Computed values

Crystal & Symmetry & Theory & Calculated energy gap [eV] \\
\hline
Mg3YZn4 & P4/mmm & HSE & 0.00 \\
Rh3PtGa2 & P-3m1 & HSE & 0.00 \\
AgZr₂As₄ & P4̄m2 & HSE & 0.00 \\
RbBaF3 & R3c & GGA-PBEsol & 5.74 \\